DFT results

With DFT-PBEsol, we obtain for Co4Pd8Ni3Pt (space group R3m, #160) a mean density of states in a window of roughly ±0.4 eV centred on EF of 1.213 states/eV per atom, an electron spin polarization in an energy window around EF of -48.35 % and a highest spin moment of any atom of 1.919 Bohr magnetons.

With DFT (LDA), we obtain for the BiSO3F (010) surface (space group P21/m, #11) (10.6 Å film) (remark: doubtful: it includes the strain energy of another functional's geometry) a γ_surf of 0.46 J/m^2.

With DFT (LDA), we obtain for Zr3Zn2O (space group P4132) (remark: doubtful: it includes the strain energy of another functional's geometry) a formation energy from the elements of -1.21 eV/atom.

Calculations on the Ir3Cu2 (10-11) surface (space group R-3m, #166) (9.2 Å film) with BEEF-vdW yield a WF of 5.26 eV.

Calculations on a zinc-for-platinum substitution (Zn(Pt)) in Y2Pt (space group Pnma, #62) (1 in 8) with DFT-PBEsol yield a mean density of states in a window of roughly ±0.4 eV centred on EF of 0.928 states/eV per atom.

With hybrid DFT (HSE06), we obtain for a (110) slab of ordered LaAs0.5Sb0.5 (about 9 Å thick ({100} on the underlying cubic axes)) a mean density of states in a window of roughly ±0.2 eV centred on EF of 0.040 states/eV per atom.

With MN12-SX, we obtain for a lead-for-niobium substitution (Pb(Nb)) in 1T-NbSe2 (space group P-3m1, #164) (11.1% Pb) (remark: doubtful: a reported test of magnetic order or of stability may not show what is said of it) a mean density of states in a window of roughly ±0.4 eV centred on EF of 0.226 states/eV per atom.

With DFT (LDA), we obtain for a selenium-for-tellurium substitution (Se(Te)) in a sheet of WTe2 (7.14% Se) (remark: doubtful) an electron affinity χ of 3.91 eV.

Calculations on a neutral silver vacancy (V(Ag)) in a sheet of AgBSe2 (32-atom cell) with DFT-PBEsol yield a thickness d from the bottommost to the topmost atom of 3.296 angstrom, an average nearest-neighbor outward relaxation at the defect site of -0.095 angstrom and a greatest distance moved by any host atom of 0.296 angstrom.

Calculations on the La2SbSe (11-20) surface (space group R-3m, #166) (6.6 Å film) with TM yield a mean density of states in a window of roughly ±0.2 eV centred on EF of 0.468 states/eV per atom.

With DFT-PBEsol, we obtain for a manganese-for-silicon substitution (Mn(Si)) in cubic perovskite SrSiO3 (1 in 8) a net spin magnetic moment per cell of 3 Bohr magnetons and a highest spin moment of any atom of 2.374 Bohr magnetons.

Calculations on YFeCrSi2 (space group I-4m2) with DFT (LDA) yield a mean density of states in a window of roughly ±0.2 eV centred on EF of 0.847 states/eV per atom, an electron spin polarization in an energy window around EF of 38.48 % and a highest spin moment of any atom of 1.534 Bohr magnetons.

With DFT (LDA), we obtain for Ru2CoNi (space group Pmmm, #47) a mean density of states in a window of roughly ±0.4 eV centred on EF of 1.397 states/eV per atom, an electron spin polarization in an energy window around EF of -3.69 % and a highest spin moment of any atom of 0.769 Bohr magnetons.

Calculations on neutral antisite zirconium on the antimony sublattice (Zr(Sb)) (next to 3 Ti and 3 Zr) in ZrTi3Sb2P2 (space group P3m1, #156) (32-atom cell) with MS-PBEl yield a mean density of states in a window of roughly ±0.4 eV centred on EF of 0.563 states/eV per atom.

Calculations on Hf2V2C3N (space group Pmmm, #47) with hybrid DFT (HSE06) yield a mean density of states in a window of roughly ±0.4 eV centred on EF of 0.404 states/eV per atom.

With MS-PBEl, we obtain for the NP-LaPdSn (001) surface (15.8 Å film) (remark: doubtful: it includes the strain energy of another functional's geometry) a γ_surf of 1.21 J/m^2.

Calculations on Y substituting for Lu in Lu2Sn2O7 (space group Fd-3m) (1 in 8) with BLYP (remark: doubtful: it includes the strain energy of another functional's geometry) yield a substitution energy of -0.47 eV.

With AK13, we obtain for BaCaY4O8 (space group F-43m, #216) a mean electronic dielectric constant ε∞ of 3.373, a mean long-wavelength refractive index of 1.837 and a birefringence (ne − no) of 0.000.

With DFT (r2SCAN), we obtain for LiMg2Ni3H9 (space group P-3m1) a theoretical density of 3.782 g/cm^3, a mean nearest-neighbor separation of 1.763 angstrom, a unit cell dimension a of 4.631 angstrom, a c lattice constant of 5.690 angstrom, an average nearest-neighbor distance around Li (CN = 12) of 2.316 angstrom and an average nearest-neighbor distance around Mg (CN = 12) of 2.320 angstrom.

Calculations on the InSnBr3 (11-20) surface (space group R3c, #161) (11.9 Å film) with hybrid DFT (HSE06) (remark: doubtful: it includes the strain energy of another functional's geometry) yield a γ_surf of 0.08 J/m^2.

Calculations on TaPt4 (space group I4/m) with r²SCAN+SOC yield a formation energy from the elements of -0.58 eV/atom.

Calculations on a neutral magnesium vacancy (V(Mg)) in MgZn2WO6 (space group R3, #146) (40-atom cell) with DFT-PBEsol yield a net spin magnetic moment per cell of 2 Bohr magnetons and a highest spin moment of any atom of 0.228 Bohr magnetons.

With vdW-DF2, we obtain for a cadmium-for-gold substitution (Cd(Au)) in Nb6RhAu (space group Pm-3, #200) (1 in 4) a mean density of states in a window of roughly ±0.4 eV centred on EF of 1.028 states/eV per atom.

With hybrid DFT (HSE06), we obtain for a tungsten-for-titanium substitution (W(Ti)) in TiCuSn4 (space group P4/mcc, #124) (1 in 4) a mean density of states in a window of roughly ±0.4 eV centred on EF of 0.434 states/eV per atom.

With DFT (r2SCAN), we obtain for Fe4Pt2Pd2Ni (space group C2/m, #12) a calculated E_gap of 0.00 eV.

Calculations on YAgCuIn (space group F-43m, #216) with DFT (r2SCAN) yield a unit cell dimension a of 6.789 angstrom.

With DFT (r2SCAN), we obtain for a titanium-for-aluminum substitution (Ti(Al)) (site 2 of 3) in In2Ga3Al3P8 (space group Pm, #6) (1 in 6) a net spin magnetic moment per cell of 1 Bohr magnetons and a highest spin moment of any atom of 0.780 Bohr magnetons.

Calculations on a tantalum-for-tungsten substitution (Ta(W)) (site 1 of 3) in NbW3Se6Te2 (space group Pm, #6) (1 in 6) with rMS-RPBEl yield a mean density of states in a window of roughly ±0.4 eV centred on EF of 0.446 states/eV per atom.

With DFT (r2SCAN), we obtain for an indium-for-scandium substitution (In(Sc)) (5-fold site) in Sc5Te3 (space group P-31m, #162) (1 in 30) a substitution energy of 0.87 eV.

With PET-OMAD-S (machine-learned potential), we obtain for YSc2N3 (space group Pmmn) (remark: without LO-TO splitting) a highest phonon wavenumber at q = 0 (without LO–TO splitting) of 635 cm⁻¹.

Calculations on Na4MoN2O2 (space group P-1, #2) with DFT (LDA) yield a calculated maximum bandgap in the neighbourhood of the Fermi energy of 2.145 eV and a calculated HOMO-LUMO gap of 2.145 eV.

With DFT (r2SCAN), we obtain for a neutral Ge vacancy (9-fold site) in Y2Ge3 (space group Immm) (25-atom cell) a mean density of states in a window of roughly ±0.4 eV centred on EF of 0.344 states/eV per atom.